Computed values

According to PBEsol on r2SCAN+rVV10 geometries, a shorted capacitor of wurtzite Al0.67Sc0.33N (0001) between Al(111) electrodes (8 cation planes thick, ordered alloy with zigzag chains of the rarer cation, fcc Al strained to fit the film, abrupt single-domain model, with 1 N added for each outermost cation at its top interface, polarized toward the top interface) (remark: not checked against measurements; an electrode reconstructed; an electrode reconstructed in the reference capacitor; includes any change in the interface's reconstruction) has an energy relative to the stoichiometric interface (N2 reference at 0 K, uncorrected) of -2.14 eV per N added.